amorphous form of InGaZnO4, In atom (bonded to 5 O; 3.68 Å from the defect) at interstitial H (charge +1; as a hydroxyl; nearest metals Ga at 2.3 Å, Zn at 2.5 Å, Zn at 2.5 Å, In at 2.6 Å and Zn at 2.7 Å) by DFT-r2SCAN (remark: not checked against measurements; a learned potential made the glass; without the cell's charged background, about 0.2 eV higher per unit of positive charge; with the core hole its sign may differ) -> In 1s binding energy shift in the initial-state approximation, relative to the In mean in the pristine film 0.39 eV, In 1s BE shift (initial state only, same atom, defective minus pristine) 0.12 eV
amorphous indium zinc oxide with an atomic In:Zn ratio of 5:1, In atom (bonded to 5 O at 2.07 to 2.23 Å), pristine structure from quench run 1 by HSE06 on r²SCAN geometries (remark: such values missed their lab check, which had only other elements; a learned potential made the glass) -> nuclear quadrupole interaction constant C_Q(¹¹⁵In) 178 MHz
cubic Ta in No. 229, isolated 2.34 nm thick (110) slab, d = 10 ML, current parallel to [001], T = 300 K by PBEsol on rescaled r²SCAN geometries (remark: not checked against measurements) -> Sharvin conductance per width GSh/W at a Fermi-level offset of -0.2 eV 55.4 G₀/nm, Sharvin conductance per width GSh/W at a Fermi-level offset of -0.1 eV 53.9 G₀/nm, Sharvin conductance per width GSh/W at a Fermi-level offset of +0.1 eV 47.7 G₀/nm, Sharvin conductance per width GSh/W at a Fermi-level offset of +0.2 eV 44.6 G₀/nm
Sc-alloyed layered hexagonal GaN (buckling fixed at zero) with an overall Sc cation fraction of 16.7% and layer-by-layer dopant filling of contiguous basal planes, Ga40Sc8N48 supercell, zero stress by DFT (LDA) (remark: the same calculation in HSE06 missed its lab check) -> calculated energy gap (counting any defect levels) 1.44 eV
one extra H2O molecule (intact or dissociated into two OH groups) in amorphous In-Ga-Zn-O (In:Ga:Zn = 1:1:2), at a site beside a void where it rests at charge 0 as two hydroxyls, with O bonded to Ga at 1.87 Å, Zn at 2.03 Å, and O bonded to Zn at 2.04 Å, Zn at 2.19 Å, In at 2.19 Å by HSE06 (relaxed in HSE06) (remark: a learned potential made the glass; not checked against measurements, and a related check on crystals missed; one site in one model; includes a lasting rearrangement of the glass) -> dissociation energy ΔE_diss (intact molecule → two hydroxyls) -0.33 eV
zinc-blende GeSi, Mn substitutional on Si (Mn_Si), chemically ordered model, uncharged defect, 3 unpaired e⁻ by DFT-r2SCAN (remark: rough, as its electronic state depends on the k-points) -> Mn displacement from the ideal lattice site 0.02 Å
Cu(111)/wz-GaN(0001)/Cu(111) heterostructure under short-circuit conditions, film thickness 8 cation planes, face-centered cubic copper strained in-plane to match the film, atomically sharp interfaces, single-domain state by r²SCAN+rVV10 (remark: this method missed its lab check; includes any change in the interface's bonding) -> Φn(P away from electrode) − Φn(P toward electrode) -0.10 eV, thick-film-scaled ΔΦB for electrons (P away from electrode − P toward electrode) -0.10 eV, effective screening length λ_eff -0.003 Å
SbCl3 on hydroxylated α-Al2O3(0001) with 15.3 bridging OH per nm², molecularly adsorbed at 0.73 per nm² by r²SCAN+rVV10 -> adsorbate charge state from Bader charge analysis (net charge, electron gain negative) -0.02 e, VL shift upon adsorption 1.24 eV
electron-induced dipolar dissociation of gaseous AlBr2I into I⁻ and AlBr2⁺ by PBE0-D3(BJ)//ωB97X-D3(BJ) (remark: not checked against measurements) -> thermodynamic threshold energy at 0 K 8.02 eV
SiO2 on Si3N4, Si atom (bonded to 1 N at 1.61 Å and 3 O at 1.62 to 1.83 Å; 1.7 Å from the defect's centre; 1.5 Å into the amorphous SiO2 from the interface) at an O vacancy (charge 0; 1.4 Å into the amorphous SiO2 from the interface) in a stack by PBEsol ΔSCF on HSE06 geometries (remark: atoms' shifts narrowly missed their lab check; one small model of the interface; atoms move off their sites; the frozen core made Si's shifts 12% too large in test molecules; includes this model's interface dipole) -> Si 2p binding energy shift relative to the average inside the defect-free amorphous Si3N4 0.72 eV, Si 2p ΔBE (initial-state part, ref. mean BE inside a-Si3N4 without the defect) 0.22 eV, Si 2p final-state shift, referenced to the mean peak position in the interior of the pristine amorphous Si3N4 0.50 eV
bare Mo(110) surface, reaction MoO2Cl2 → MoOCl2* + O* at a full inhibitor layer of hexafluoroacetylacetone (enol) (bound by Hhfac → C5HO2F6* + ½ H2; 2.6 per nm²), in-plane cell area 1.54 nm² by r²SCAN+rVV10 (remark: not checked against measurements; other bonds change too; the inhibitors move aside, over an unknown barrier; the top may be a constrained point on the way into the layer) -> apparent barrier (transition state vs. separated reactants) 0.52 eV, change in transition-state energy on inhibition, inhibited minus uninhibited, most favourable site on each surface 5.68 eV
amorphous indium gallium oxide with an atomic In:Ga ratio of 1:5, Ga atom (neighbours O at 1.90, 1.90, 1.97, 1.99 and 2.02 Å; nearest metal Ga at 2.88 Å; 5.86 Å from the defect) at an O vacancy holding one H (charge 0; as H on metal; the missing O was bonded to 3 Ga; nearest metals Ga at 1.7 Å, Ga at 1.9 Å, Ga at 2.2 Å, In at 3.1 Å and Ga at 3.4 Å) by LAK on r²SCAN geometries (remark: a learned potential made the glass; this form is never the stable one in HSE06) -> integrated s spin density within the atom's PAW sphere 0.008 electrons, p-projected spin density integrated over the atomic PAW sphere 0.007 electrons, nd↑ − nd↓ in the atom's PAW sphere 0.001 electrons